r2SCAN+rVV10 run on Ca2NdRuO6 (space group Pc) finished: ρ_calc = 5.43 g/cm³, ΔE vs. competing phases = -17 meV atom⁻¹